## Ti2TaAl5 [Pmmm]
SCAN results
enthalpy of formation: -0.41 eV/atom

## ZnInMg₂Sr [I4mm, tetragonal]
r²SCAN results
enthalpy of formation: -0.27 eV/atom

## Al₂Sr₂Si₂PN₅ [P1, triclinic]
LDA results
remark: doubtful: it includes the strain energy of another functional's geometry
enthalpy of formation: -1.35 eV/atom

## MgRu2Al3 [P4/mmm]
LDA results
enthalpy of formation: -0.50 eV/atom